First-principles data

| Crystal | Symmetry | Case | Functional | Remark | Result |
|---|---|---|---|---|---|
| CaGeO₃ | Cmcm | on the lattice of CaSnO3 | HSE | - | theoretical smallest valence-to-conduction band gap at the same k-point 2.960 eV |
| CaYPt₂ | P4/mmm | - | HSE | - | bulk elastic modulus 80 GPa |
| ZrSe₅ | Cmcm | -2.4% uniaxial strain along [001] | PET-OMAD-S+D3(BJ) (machine-learned potential) | without LO-TO splitting | highest phonon wavenumber at q = 0 (without LO–TO splitting) 300 cm-1 |
| InGa3PAs3 | Pmm2 | - | PET-OMat-S (machine-learned potential) | - | lowest optical phonon frequency at Γ (imaginary shown as negative) 50.68 cm-1 |
| NiPt3 | Pmmm | - | GGA-PBEsol | - | net magnetization 0.29 μB per atom |
| Al₃P₂As | Imm2 | - | GFN1-xTB (tight binding) | without LO-TO splitting | highest phonon wavenumber at q = 0 (without LO–TO splitting) 402 cm-1 |
| Hf3Bi | Pm-3n | - | GGA-PBEsol | - | ΔH_f -0.09 eV atom⁻¹ |
| BaPbBO3Br | P3 | - | DFT-LDA | - | relative permittivity ε_r (electronic contribution, averaged over directions) 3.379; long-wavelength index of refraction (isotropic average) 1.838; birefringence (n_e − n_o) -0.020 |
| Ti₄FeNi | P4/mmm | - | PET-OMat-S (machine-learned potential) | - | C44 62.38 GPa; Voigt-Reuss-Hill Poisson ratio ν_VRH 0.311; polycrystalline longitudinal elastic wave velocity v_l 6.114 km s⁻¹; transverse elastic wave velocity in the polycrystal 3.199 km s⁻¹; elastic-constant Debye temperature T_D 438.3 K |
| SnHg₄Se₄Te | I4̄m2 | - | r²SCAN | - | ΔH_f -0.20 eV atom⁻¹ |
| ZrW₂B₂ | I4/mmm | - | GGA-PBEsol | - | ρλ product along [001] 15.29 10⁻¹⁶ Ω m² |
| MgTiZn | P4/nmm | - | r2SCAN+SOC | - | electronic DOS in a window of about ±0.2 eV centered on the Fermi energy 0.609 states/eV per atom |